formula & space group & system & method & remark & result \\
\hline
reaction Al(CH3CH(CH2)CH3)2(dmap)* → Al(CH3CH(CH2)CH3)(dmap)* + CH3CH(CH2)CH3* on Al/Cu-terminated η2-CuAl(001) (axes b < c < a) & - & dmap: 1-dimethylamino-2-propoxide & harmonic transition-state theory on rev-vdW-DF2 & this method missed its lab check on barriers & log10 of the forward rate constant in s⁻¹ (200 °C) 9.8; log10 of the forward rate constant in s⁻¹ (300 °C) 10.3; log10 of the forward rate constant in s⁻¹ (400 °C) 10.7; log10 of the backward rate constant in s⁻¹ (300 °C, per site at unit coverages) 6.9; log10 of the reaction probability per collision from the gas (300 °C) 0.0 \\
a-InGaO (In:Ga = 1:2) & - & O atom (bonded to 2 In and 1 Ga at 1.79 to 2.15 Å), melt-quench model no. 8, without defects & HSE06 on r2SCAN geometries & such values missed their lab check; a learned potential made the glass & quadrupole coupling C_Q of ¹⁷O 5.04 MHz \\
monoclinic HfO$_{2}$ & - & Al–In defect pair ($\mathrm{Al_{Hf}}$–$\mathrm{In_{Hf}}$), charge -1, spin 1/2, about C1 symmetry, nucleus: O with 1 Al at 1.87 Å and 1 Hf at 2.13 Å, with the most spin & PBEsol on HSE06 geometries & this charge is never the stable one & isotropic ¹⁷O hyperfine coupling a -34.7 MHz; axial ¹⁷O hyperfine coupling b (A∥ = a + 2b) -78.1 MHz; quadrupole coupling eQVzz/h of ¹⁷O -8.52 MHz; net spin on the atom (in its Voronoi cell) 0.510 electrons \\
bare GaN(10-10) surface & - & ordered monolayer of the phosphonic acid C12H27O3P (R-PO(OH)2 → RPO3H* + H*, R = dodecyl, H* on a surface anion) & optB88-vdW on rev-vdW-DF2 geometries & this kind of calculation missed its lab check; at one density or more, protons moved, so the layer isn't quite the equation's product & packing density with the lowest energy per molecule (out of 2.43, 3.04 and 4.06) 3.04 molecules/nm² \\
the reaction SiHI* → SiI* + H* on Si/Ti-terminated Ti5Si3(0001) & - & - & r2SCAN+rVV10//rev-vdW-DF2 & the same calculation in rev-vdW-DF2 missed its lab check; run without spin, with rev-vdW-DF2's change with spin added; the program warned about an electronic state & activation barrier from the adsorbed reactant 0.98 eV \\
alpha-Al$_{2}$O$_{3}$ & R-3c & La–vacancy defect pair ($\mathrm{La_{Al}}$–$\mathrm{V_{O}}$), charge -1, spin 1/2, about C1 symmetry, nucleus: Al with 5 O at 1.87 to 2.06 Å, 2.96 Å from the atom with the most spin & DD-PBE0 on HSE06 geometries & - & quadrupole coupling eQVzz/h of ²⁷Al -9.49 MHz; net spin on the atom (in its Voronoi cell) 0.008 electrons \\
zincite (ZnO) & - & Si substituting for O & HSE06 hybrid DFT & - & distance from the Si atom to its nearest neighbour, O (charge +6) 1.63 Å; displacement of the Si atom from the lattice site (charge +6) 2.67 Å; displacement of the Si atom from the lattice site (charge +4) 2.75 Å; displacement of the Si atom from the lattice site (charge +2) 2.96 Å \\
zinc-blende AlAs & - & Al vacancy, spin magnetic moments of 2 and 1 μB in charge states -1 and -2, respectively & HISS & the spin is unsure; this method missed its lab check & transition level above valence band (-1/-2) 1.29 eV; transition level below conduction band (-1/-2) 1.09 eV \\
AgGaP$_{2}$Se$_{6}$ monolayer, CuInP$_{2}$S$_{6}$ structure type & - & after relaxation of an initially polar structure & DFT-LDA & not checked against measurements; it has no polar well & valence band maximum relative to the vacuum above -5.509 eV; conduction band minimum relative to the vacuum above -4.519 eV \\
PtAl$_{2}$ intermetallic & Fm-3m & CaF2 prototype, tensile axis ∥ [100], constant hydrostatic P = 4 GPa, other σ$_{ij}$ relaxed, σ = ε = 0 under pressure alone & r2SCAN meta-GGA & - & volume change (at 1% tensile strain) 0.2 %; volume change (at 2.5% tensile strain) 0.5 %; volume change (at 5% tensile strain) 1.0 %; volume change (at 7.5% tensile strain) 1.4 % \\
intermediate of the gas-phase ligand exchange In(CH3)3 + Al(N(CH3)2)3 → In(N(CH3)2)(CH3)2 + Al(N(CH3)2)2(CH3) & - & singlet state, after bond formation but before bond cleavage & ωB97X-D3(BJ) & - & Al-C distance (bond that the reaction forms) 2.09 Å; Al-C Mayer bond order (bond that the reaction forms) 0.84 \\
a-In–Ga–Zn–O with cation ratio In:Ga:Zn = 5:1:6 & - & O atom (bonded to 2 In and 2 Zn; 3.33 Å from the defect) (the higher in coupling of 2 such) at an O vacancy (charge +2; the missing O was bonded to 2 In and 2 Zn; nearest metals In at 2.2 Å, Zn at 2.5 Å, Zn at 2.5 Å, Zn at 2.9 Å and Zn at 3.2 Å) & r2SCAN meta-GGA & such values missed their lab check; a learned potential made the glass; includes a lasting rearrangement of the glass & quadrupole coupling C_Q of ¹⁷O 3.63 MHz; field-gradient asymmetry η 0.53 \\
reaction between AlCl3 and Co(tmeda)Cl2 giving AlCl4 and Co(tmeda)Cl on the Al/Co-terminated (110) facet of CoAl (all species adsorbed) & - & tmeda: tetramethylethylenediamine & optB88-vdW//rev-vdW-DF2 & the same calculation in rev-vdW-DF2 missed its lab check; the program warned about an electronic state; a lower minimum lies just before the saddle; only an estimate, as no saddle converged; further bonds break past the saddle & activation barrier from the separately adsorbed reactants 0.38 eV \\
adsorbate-free β-Si$_{3}$N$_{4}$(0001) & - & N atom (in C10H29N5Ta; bonded to 2 C and Ta; N-C 1.45 to 1.46 Å, N-Ta 2.06 Å; one of 2 alike) of reacted Ta(NMe2)5 (split into C8H23N4Ta (on N and Si), H (on N) and C2H6N (on Si)), 0.67 nm⁻² coverage & HSE06 ΔSCF on r2SCAN+rVV10 geometries & its lab check passed, but had no case like this; the surface is metastable, as it has a lower form; other products may be lower & core-level N 1s binding energy (from the vacuum level of the adsorbate-free surface, calibrated to one measured line) 403.98 eV; core-level N 1s binding-energy shift (relative to the substrate's own line) 1.32 eV \\
cubic Y$_{2}$O$_{3}$ & Ia-3 & Al–H defect pair ($\mathrm{Al_{Y}}$–$\mathrm{H_{i}}$), charge 0, spin 1/2, on the Y site with 6 O at a mean 2.28 Å, about C1 symmetry, nucleus: O with 1 H at 1.90 Å and 3 Y at 2.19 to 2.21 Å, 1.9 Å from the atom with the most spin & HSE06 hybrid DFT & this charge is never the stable one & net p spin on the atom (in its PAW sphere) 0.225 electrons \\
Co(0001): cyclo[C(CH$_{3}$)(NCH$_{3}$)N(CH$_{3}$)SiH]* → cyclo[C(CH$_{3}$)(NCH$_{3}$)N(CH$_{3}$)Si]* + H* & - & - & harmonic transition-state theory on RPBE//rev-vdW-DF2 & no saddle was found on the path & log10 of the forward rate constant in s⁻¹ (200 °C) 13.0; log10 of the forward rate constant in s⁻¹ (300 °C) 13.1; log10 of the forward rate constant in s⁻¹ (400 °C) 13.1; log10 of the backward rate constant in s⁻¹ (300 °C, per site at unit coverages) 9.9 \\